Computed values

According to rev-vdW-DF2, TiReSe₄ (space group P6̄m2) (1.5 GPa) has an electronic density of states near the Fermi level (within about 0.2 eV) of 0.751 states/eV per atom.